Compound  Symmetry  System  Method  Remark  (S²σ/τ)_max at T = 300 K [×10¹⁰ W/(m K² s)]  (S²σ/τ)_max at T = 600 K [×10¹⁰ W/(m K² s)]  (S²σ/τ)_max at T = 900 K [×10¹⁰ W/(m K² s)]
Zr2Pd2AlBi  I-42d  CB electrons  r2SCAN + SOC  The undoped crystal's own electrons and holes change the coefficient by 10 μV/K or more up to 10¹⁸ per cm³ at 600 K and up to 10¹⁹ at 900 K, and the second set's often at heavier doping and lower temperature too. Those values hang on the gap, and on giving electrons and holes the same relaxation time. HSE06 gives these bands a gap of 0.68 eV  12  30  51